First-principles data

formula, space group, theory, result
Sr4Cu3NiGe2Si2, No. 42, DFT-r2SCAN, mean Cu–neighbor distance (4 nearest neighbors) 2.490 angstrom
Ba3Rh3Cu2IrSn6, No. 22, DFT-r2SCAN, mean Cu–neighbor distance (4 nearest neighbors) 2.603 angstrom
CuAg3Cd2Sn2Se8, No. 5, DFT-PBEsol, mean Cu–neighbor distance (4 nearest neighbors) 2.398 angstrom; mean Ag–neighbor distance (4 nearest neighbors) 2.590 angstrom
Sb4CuNiC2S4, No. 8, DFT-PBEsol, mean Cu–neighbor distance (4 nearest neighbors) 2.235 angstrom; mean Ni–neighbor distance (4 nearest neighbors) 2.150 angstrom
CuAg5As2S8, No. 5, DFT-r2SCAN, mean Cu–neighbor distance (4 nearest neighbors) 2.293 angstrom; mean Ag–neighbor distance (4 nearest neighbors) 2.547 angstrom
Ag2Cu3AuI8, No. 5, DFT-r2SCAN, mean Cu–neighbor distance (4 nearest neighbors) 2.588 angstrom; mean Au–neighbor distance (4 nearest neighbors) 2.747 angstrom